Crystal & Case & Functional & Remark & Energy relative to the polar Pca21 phase [meV per formula unit] \\
\hline
monoclinic HfO₂, space group P21/c, anion-doped with carbon (1.56% of anion sites) and containing 1.56% compensating oxygen vacancies & relaxed lattice, Hf₃₂CO₆₂ simulation cell & DFT-LDA & not checked against measurements & -61.2 \\
P21/c Hf₀.₅Zr₀.₅O₂ with 6.25% of the cations replaced by Na, charge-balanced by O vacancies at 4.69% site concentration & σ = 0, single SQS configuration, Hf₁₅Zr₁₅Na₂O₆₁ & DFT (r2SCAN) & not checked against measurements & -55.6 \\
antipolar Pbca HfO₂ co-doped with 6.25% Gd on the cation sublattice and 3.12% F on the anion sublattice & σ = 0, single SQS configuration, Hf₃₀Gd₂O₆₂F₂ & DFT-LDA & not checked against measurements & -15.8 \\
Ca/Ta co-doped tetragonal Hf₀.₅Zr₀.₅O₂ (P42/nmc) with 6.25% Ca and 12.5% Ta on the cation sites & σ = 0, single SQS configuration, Hf₁₃Zr₁₃Ta₄Ca₂O₆₄ & r2SCAN+rVV10 & this method missed its lab check; the tetragonal cell is distorted, and is tetragonal only on average & 31.5 \\
HfO₂ (tetragonal, P42/nmc) with 3.12% of the anions replaced by Se & relaxed lattice, Hf₃₂O₆₂Se₂ simulation cell & DFT (r2SCAN) & the same calculation in r2SCAN+rVV10 missed its lab check; the tetragonal cell is distorted, and is tetragonal only on average & 33.2 \\
nonpolar orthorhombic Pbcn ZrO₂ co-doped with 6.25% Sc on the cation sublattice and 3.12% Cl on the anion sublattice & σ = 0, single SQS configuration, Zr₃₀Sc₂O₆₂Cl₂ & DFT (r2SCAN) & not checked against measurements & 36.8 \\
tetragonal P42/nmc Hf₀.₂₅Zr₀.₇₅O₂ with Sr substituting 3.12% of the cation sites and charge-compensating vacancies on 1.56% of the O sites & σ = 0, single SQS configuration, Zr₂₄Hf₇SrO₆₃ & DFT (PBEsol) & the same calculation in r2SCAN+rVV10 missed its lab check & 22.2 \\
Sr,Nb co-doped antipolar orthorhombic Pbca ZrO₂ with 6.25% Sr and 12.5% Nb on the cation sites & σ = 0, single SQS configuration, Zr₂₆Nb₄Sr₂O₆₄ & DFT (PBEsol) & not checked against measurements & -8.2 \\
antipolar orthorhombic (Pbca) ZrO2 with La on 3.12% of the cation sites and Cl on 1.56% of the anion sites & stress-free, one quasi-random Zr31LaO63Cl cell & DFT (r2SCAN) & not checked against measurements & -11.7 \\
m-HfO₂ (space group P21/c) with Y substituting 12.5% of the cations, 3.12% of the O sites vacant for charge compensation and the dopants clustered on adjacent sites & relaxed lattice, Hf₂₈Y₄O₆₂ simulation cell & DFT-LDA & not checked against measurements & -28.1 \\
antipolar orthorhombic (Pbca) ZrO2 with Pr on 12.5% of the cation sites and compensating vacancies on 3.12% of the O sites & stress-free, one quasi-random Zr28Pr4O62 cell & DFT (r2SCAN) & not checked against measurements; the polar phase is strongly distorted & 5.4 \\
monoclinic (P21/c) HfO2 with Ho on 12.5% of the cation sites and compensating vacancies on 3.12% of the O sites & stress-free, one quasi-random Hf28Ho4O62 cell & HSE06 on r2SCAN+rVV10 geometries & not checked against measurements & -43.1 \\
P21/c-phase Hf₀.₅Zr₀.₅O₂ with 3.12% of the cation sites taken by La and 1.56% of the anion sites taken by H & σ = 0, single SQS configuration, Zr₁₆Hf₁₅LaO₆₃H & r2SCAN+rVV10 & not checked against measurements & -24.9 \\
antipolar orthorhombic ZrO₂ (space group Pbca) doped with Al on 12.5% of cation sites and compensating vacancies on 3.12% of O sites, dopants filling successive adjacent cation planes stacked along the polar-phase c axis & relaxed lattice, Zr₂₈Al₄O₆₂ simulation cell & HSE06 on r2SCAN+rVV10 geometries & not checked against measurements; the polar phase is strongly distorted & 35.8 \\
P21/c-phase ZrO₂ with 3.12% of the cation sites taken by Al and 1.56% of the anion sites taken by Cl & σ = 0, single SQS configuration, Zr₃₁AlO₆₃Cl & r2SCAN+rVV10 & not checked against measurements & -31.2 \\
antipolar orthorhombic (Pbca) HfO2 with Ca on 3.12% of the cation sites and W on 3.12% of the cation sites & stress-free, one quasi-random Hf30CaWO64 cell & DFT (r2SCAN) & not checked against measurements & -16.0 \\
tetragonal (P42/nmc) Hf0.5Zr0.5O2 with Y on 3.12% of the cation sites and P on 3.12% of the cation sites & stress-free, one quasi-random Hf15Zr15YPO64 cell & r2SCAN+rVV10 & this method missed its lab check & -25.7 \\
(Sc, Mo) co-doped monoclinic HfO₂ (P21/c) with 12.5% Sc and 6.25% Mo on the cation sites & σ = 0, single SQS configuration, Hf₂₆Sc₄Mo₂O₆₄ & DFT-LDA & not checked against measurements & -56.9 \\
Mg,Nb co-doped antipolar orthorhombic Pbca ZrO₂ with 6.25% Mg and 12.5% Nb on the cation sites & σ = 0, single SQS configuration, Zr₂₆Nb₄Mg₂O₆₄ & DFT-LDA & not checked against measurements & -8.4 \\
antipolar orthorhombic (Pbca) ZrO₂ doped with 18.8 cat.% Tm, charge-compensated by oxygen vacancies on 4.69% of the O sites & σ = 0, single SQS configuration, Zr₂₆Tm₆O₆₁ & HSE06 on r2SCAN+rVV10 geometries & not checked against measurements; the polar phase is strongly distorted; a more distorted form of the stress-free antipolar phase is lower & 6.2 \\
antipolar orthorhombic (Pbca) ZrO2 with Mg on 3.12% of the cation sites, compensating vacancies on 1.56% of the O sites and uncompensated vacancies on 3.12% of the O sites & stress-free, one quasi-random Zr31MgO61 cell & DFT (r2SCAN) & not checked against measurements & -6.9 \\
ZrO₂ (tetragonal, P42/nmc) with 3.12% of the anions replaced by Se & relaxed lattice, Zr₃₂O₆₂Se₂ simulation cell & DFT (r2SCAN) & the same calculation in r2SCAN+rVV10 missed its lab check; the tetragonal cell is distorted, and is tetragonal only on average & 18.4 \\
antipolar orthorhombic (Pbca) HfO2 with Sr on 3.12% of the cation sites and Nb on 6.25% of the cation sites & stress-free, one quasi-random Hf29Nb2SrO64 cell & DFT (r2SCAN) & not checked against measurements & -16.0 \\
antipolar orthorhombic (Pbca) HfO2 with N on 1.56% of the anion sites and F on 1.56% of the anion sites & relaxed lattice, Hf₃₂O₆₂NF simulation cell & r2SCAN+rVV10 & not checked against measurements & -17.9 \\
Nb/N co-substituted tetragonal ZrO₂ of space group P42/nmc, with Nb on 6.25% of cation sites and N on 3.12% of anion sites & σ = 0, single SQS configuration, Zr₃₀Nb₂O₆₂N₂ & DFT (PBEsol) & the same calculation in r2SCAN+rVV10 missed its lab check & 23.7 \\
La/V co-doped tetragonal HfO₂ (P42/nmc) with 3.12% La and 3.12% V on the cation sites & σ = 0, single SQS configuration, Hf₃₀LaVO₆₄ & DFT (r2SCAN) & the same calculation in r2SCAN+rVV10 missed its lab check; the tetragonal cell is distorted, and is tetragonal only on average & 26.1 \\
antipolar orthorhombic (Pbca) ZrO2 with S on 3.12% of the anion sites & stress-free, Zr32O62S2 cell & r2SCAN+rVV10 & not checked against measurements & -20.7 \\
(Sc, W) co-doped monoclinic Hf₀.₅Zr₀.₅O₂ (P21/c) with 6.25% Sc and 3.12% W on the cation sites & σ = 0, single SQS configuration, Zr₁₅Hf₁₄Sc₂WO₆₄ & DFT (r2SCAN) & not checked against measurements & -53.5 \\
antipolar orthorhombic (Pbca) ZrO2 with C on 1.56% of the anion sites and compensating vacancies on 1.56% of the O sites & stress-free, Zr32CO62 cell & HSE06 on r2SCAN+rVV10 geometries & not checked against measurements & -3.8 \\
Mg,Mo co-doped antipolar orthorhombic Pbca ZrO₂ with 6.25% Mg and 6.25% Mo on the cation sites & σ = 0, single SQS configuration, Zr₂₈Mg₂Mo₂O₆₄ & DFT-LDA & not checked against measurements & -6.7 \\
antipolar orthorhombic HfO₂ (space group Pbca) doped with Sr on 6.25% of cation sites and compensating vacancies on 3.12% of O sites, dopants filling successive adjacent cation planes stacked along the polar-phase c axis & relaxed lattice, Hf₃₀Sr₂O₆₂ simulation cell & r2SCAN+rVV10 & not checked against measurements & -10.4 \\
Ca,W co-doped antipolar orthorhombic Pbca ZrO₂ with 3.12% Ca and 3.12% W on the cation sites & σ = 0, single SQS configuration, Zr₃₀CaWO₆₄ & HSE06 on r2SCAN+rVV10 geometries & not checked against measurements & -7.3 \\